At the MACE-MPA-0 (machine-learned potential) level, v_{Pd}^0 (site 1 of 3) in La2Pd4Al3Si (space group P-4m2) (30-site supercell, all Δμ = 0 relative to the elemental phases) shows a defect formation energy of 2.04 eV.